Simulation summary

Crystal	Space group	Case	Theory	Remark	Result
Ga3AlAs2Sb2	P3m1	neutral Ga vacancy (next to 1 As and 3 Sb), 32-atom cell, from the pure elements	PBEsol	doubtful: it includes the strain energy of another functional's geometry	formation energy 1.48 eV
Ni2Cu5	C2/m	-	r2SCAN+rVV10	-	calculated band gap 0.00 eV
La2YSe3	Immm	-	AM05	doubtful: it includes the strain energy of another functional's geometry	formation energy -1.91 eV/atom
Al2AsSb	R3m	(11-20) surface plane, d_slab = 10.5 Å	r2SCAN	-	ionization potential 5.22 eV
MnFe	Pm-3m	(1 1 0) surface plane, d_slab = 3.9 Å	LDA	doubtful	work function 3.95 eV
TiCuAl4	Cmmm	Fe substituting for Cu, 1 in 4	PBE	doubtful: it includes the strain energy of another functional's geometry	substitution energy -0.70 eV
CsGa3	I-4m2	-	PBE	-	formation energy -0.16 eV/atom
InGa3Al2N6	P-4m2	substitutional mercury impurity at the indium site, substitution level 1/4	r2SCAN	-	substitution energy 3.35 eV
MoRu2Al	Fm-3m	substitutional gallium impurity at the aluminum site, substitution level 1/8	AM05	doubtful: it includes the strain energy of another functional's geometry	substitution energy 0.59 eV
In3P2As	P3m1	substitutional zinc impurity at the indium site (next to 1 As and 3 P), substitution level 1/12	LDA	doubtful: it includes the strain energy of another functional's geometry	substitution energy 0.76 eV
Al6As4SbP	Cm	(010) surface, 12.3 Å film	LDA	-	ionization potential 5.28 eV
ilmenite-type CdSnO3	-	(11-20) surface plane, d_slab = 11.0 Å	r2SCAN	doubtful: it includes the strain energy of another functional's geometry	surface energy 1.36 J/m2